formula	case	theory	remark	result
bare TiN(100)	RuO4 adsorbed on a full inhibitor layer of methanesulfonic acid (bound by MeSO3H → CH3SO3* + ½ H2; 5.6 per nm²), less one molecule per cell,, 1.78 nm² cell	rev-vdW-DF2//r2SCAN+rVV10	not checked against measurements	adsorption energy of the intact molecule, negative when bound -3.66 eV
clean W(110) surface	reaction C4H11O3Si* + H2O → Si(nBu)(OH)3 + OH* at a full inhibitor layer of butyltrihydroxysilane (bound by Si(nBu)(OH)3 → SiC4H11O3* + ½ H2; 5.4 per nm²), 1.48 nm² surface unit cell	r2SCAN+rVV10	this method missed its lab check on layers' densities and losses; other bonds change too	reaction energy between isolated reactants and isolated products 2.18 eV
a-HfO2 with an OH site density of 6.7 sites/nm²	tetrakis(dimethylamido)hafnium adsorbed on a full inhibitor layer of benzoic acid (bound by PhCOOH + OH* → C7H5O2* + H2O; 5.0 per nm²), 1.19 nm² surface unit cell	transition-state theory on optB88-vdW//r2SCAN+rVV10	not checked against measurements; one patch of a glass that a learned potential made; with estimated vibrations	log10(k_des/s⁻¹) for molecular desorption at 150 °C 8.4; log10(k_des/s⁻¹) for molecular desorption at 250 °C 10.4; log10(k_des/s⁻¹) for molecular desorption at 350 °C 11.8
clean Ru(0001) surface	reaction HfCp2Cl2 → Hf(C5H5)2Cl* + Cl* (HfCp2Cl2 = dichlorobis(cyclopentadienyl)hafnium) at a full inhibitor layer of acetylacetone (enol) (bound by Hacac → C5H7O2* + ½ H2; 2.5 per nm²), 1.57 nm² supercell, gas pressure 10 Pa	transition-state theory on rev-vdW-DF2//r2SCAN+rVV10	not checked against measurements; from a constrained structure, not a true saddle; the inhibitors move aside, over an unknown barrier; the top may be a constrained point on the way into the layer; with estimated vibrations	log10 of the rate constant from the adsorbed state in s⁻¹ at 250 °C 3.4
amorphous SiO2 slab bearing 4.1 surface Si-CH3 groups per nm²	reaction RuCp2 → Ru(C5H5)* + C5H5* (opening one of the surface's Si-O bonds; RuCp2 = bis(cyclopentadienyl)ruthenium), 1.45 nm² supercell, gas pressure 10 Pa	transition-state theory on optB88-vdW//r2SCAN+rVV10	r2SCAN+rVV10 missed its lab check on sticking probabilities; may include the release of crowding strain; one patch of a glass that a learned potential made; the saddle may be that of another motion; the slab may have a lower form	k_B T² d ln k/dT for the reaction from the adsorbed state at 250 °C 4.28 eV; log10 of the rate constant from the adsorbed state in s⁻¹ at 250 °C -28.8; log10 of the rate constant of the reverse reaction in s⁻¹ at 250 °C 10.1; log10 of the forward rate per site in s⁻¹ at 250 °C, ignoring the reverse reaction -35.4
a-Al2O3 with an OH site density of 7.2 sites/nm²	reaction Mo(CO)6 → Mo(CO)5* + CO at a full inhibitor layer of trimethoxy(phenyl)silane (bound by SiPh(OMe)3 + H* → SiC8H11O2* + CH4O; 1.8 per nm²), less one molecule per cell,, 1.11 nm² supercell, gas pressure 10 Pa	transition-state theory on rev-vdW-DF2//r2SCAN+rVV10	not checked against measurements; one patch of a glass that a learned potential made; the slab has a lower form; with estimated vibrations	base-10 logarithm of the per-site net rate in s⁻¹ at 150 °C, assuming no competing reactions -7.8; base-10 logarithm of the per-site net rate in s⁻¹ at 250 °C, assuming no competing reactions -6.4; base-10 logarithm of the per-site net rate in s⁻¹ at 350 °C, assuming no competing reactions -5.4
amorphous MoO3 with 4.1 OH per nm² (a model of molybdenum's native oxide), carrying the product of Ru(chd)(CO)3 → Ru(chd)(CO)2* + CO	reaction Ru(chd)(CO)2* + H2 → Ru(chd)(CO)2(H2) (which leaves the surface), 1.46 nm² supercell, gas pressure 10 Pa	transition-state theory on r2SCAN+rVV10	not checked against measurements; a spin crossing wasn't calculated; no saddle was found; one patch of a glass that a learned potential made; the barrier from the intact adsorbed state is unknown; the precursor's own reaction is doubtful	log10 of the reaction probability per surface collision at 250 °C -8.2
hydroxylated monoclinic ZrO2(-111) facet bearing 4.5 bridging OH groups per square nanometer	reaction Zr(NMe2)4 → Zr(NMe2)3* + NMe2* (Zr(NMe2)4 = tetrakis(dimethylamido)zirconium) at a full inhibitor layer of acetylacetone (enol) (bound by Hacac + OH* → C5H7O2* + H2O; 3.0 per nm²), 1.33 nm² supercell, gas pressure 10 Pa	transition-state theory on HSE06-D3(BJ)//r2SCAN+rVV10	not checked against measurements; from a constrained structure, not a true saddle; the final products' energy is unknown; with estimated vibrations	base-10 logarithm of the per-site net rate in s⁻¹ at 150 °C, assuming no competing reactions -47.0; base-10 logarithm of the per-site net rate in s⁻¹ at 250 °C, assuming no competing reactions -39.6; base-10 logarithm of the per-site net rate in s⁻¹ at 350 °C, assuming no competing reactions -34.5
bare Cu(111)	reaction Mn(iPr-amd)2 → Mn(iPr-amd)* + iPr-amd* (Mn(iPr-amd)2 = bis(N,N'-diisopropylacetamidinato)manganese), 1.48 nm² cell, gas at 10 Pa	transition-state theory on rev-vdW-DF2//r2SCAN+rVV10	this method missed its lab check on sticking probabilities; from a constrained structure, not a true saddle; with estimated vibrations	log10 of the rate constant of the reverse reaction in s⁻¹ at 250 °C 9.7
clean Mo(110) surface	reaction [C4H11O3Si]H* + MoCl5 → [C4H11O3Si]MoCl4* + HCl at a full inhibitor layer of butyltrihydroxysilane (bound by Si(nBu)(OH)3 → SiC4H11O3* + ½ H2; 5.2 per nm²), 1.54 nm² supercell, gas pressure 10 Pa	transition-state theory on rev-vdW-DF2//r2SCAN+rVV10	not checked against measurements; an unconfirmed saddle; each molecule is taken to wait as the bound ion; the reference layer relaxed to a lower form; with estimated vibrations	log10 of the reaction probability per surface collision at 400 °C -8.2
dimerized Si(100)-(2×1) slab bearing one NH2 per dimer along one side of the row and one H per dimer along the other	reaction Ru(dmbd)(CO)3 → Ru(dmbd)(CO)2* + CO (Ru(dmbd)(CO)3 = tricarbonyl(2,3-dimethylbutadiene)ruthenium), 1.18 nm² surface unit cell	rev-vdW-DF2//r2SCAN+rVV10	r2SCAN+rVV10 missed its lab check on barriers	activation barrier from the adsorbed state 1.61 eV; apparent barrier (transition state vs. separated reactants) 1.05 eV
amorphous Si3N4 with surface densities of 4.3 NH2 and 4.3 NH per nm²	reaction N-H* + Ir(acac)3 → N-Ir(acac)2* + Hacac (Ir(acac)3 = tris(acetylacetonato)iridium), 2.33 nm² supercell, gas pressure 10 Pa	transition-state theory on optB88-vdW//r2SCAN+rVV10	r2SCAN+rVV10 missed its lab check on sticking probabilities; its edge-sharing tetrahedra may be unusually reactive; one patch of a glass that a learned potential made; the slab has a lower form	base-10 logarithm of the per-site net rate in s⁻¹ at 150 °C, assuming no competing reactions -9.7; base-10 logarithm of the per-site net rate in s⁻¹ at 250 °C, assuming no competing reactions -8.5; base-10 logarithm of the per-site net rate in s⁻¹ at 350 °C, assuming no competing reactions -7.6; base-10 logarithm of the per-site net rate in s⁻¹ at 450 °C, assuming no competing reactions -7.0
Ge(100)-(2×1) with two H per dimer, one on each dimer atom	reaction Si2H6 → SiH2(SiH3)* + H*, 1.28 nm² surface unit cell	r2SCAN+rVV10	not checked against measurements	ΔE_rxn (separated reactants → adsorbed products) -0.30 eV
native oxide of Co metal (wurtzite CoO(0001) model, 5.7 bridging OH groups per nm²)	reaction O-H* + Ru(tmm)(CO)3 → O-Ru(CO)3(tmm·H)* (Ru(tmm)(CO)3 = tricarbonyl(trimethylenemethane)ruthenium) at a full inhibitor layer of butylphosphonic acid (bound by BuPO3H2 → PC4H10O3* + H*; 2.8 per nm²), less one molecule per cell,, 1.40 nm² supercell, gas pressure 10 Pa	transition-state theory on optB88-vdW//r2SCAN+rVV10	not checked against measurements; the product can fall back, so it assumes a further step that takes 1 s; the reference layer relaxed to a lower form; this method nearly closes the oxide's gap; with estimated vibrations	base-10 logarithm of the per-site net rate in s⁻¹ at 150 °C, assuming no competing reactions -4.7; base-10 logarithm of the per-site net rate in s⁻¹ at 250 °C, assuming no competing reactions -6.2; base-10 logarithm of the per-site net rate in s⁻¹ at 350 °C, assuming no competing reactions -7.4
amorphous Ta2O5 with 4.7 OH per nm²	MoCl5 adsorbed on a full inhibitor layer of trimethoxy(propyl)silane (bound by Si(nPr)(OMe)3 + H* → SiC5H13O2* + CH4O; 1.6 per nm²), 1.27 nm² cell, gas at 10 Pa	transition-state theory on r2SCAN+rVV10	not checked against measurements; one patch of a glass that a learned potential made; the slab has a lower form; with estimated vibrations	log10(equilibrium coverage) of the molecularly adsorbed species at 400 °C, as a fraction of sites and with reactions neglected -4.9
clean c-TaN(100), distorted	inhibitor layer of pyridine (bound by pyridine → C5H4N* + ½ H2), lateral cell area 1.54 nm², 0.6 molecules per square nanometre	r2SCAN+rVV10	its electronic state is in doubt; r2SCAN+rVV10's magnetism here may be an artefact	Φ 3.06 eV